DFT results

VMn$_{2}$Co (110) surface [Fm$\bar{3}$m], film 4.0 angstroms in thickness by PBEsol (remark: doubtful: two programs disagree under PBEsol) → density of states within about 0.2 eV of the Fermi energy 1.156 states/eV per atom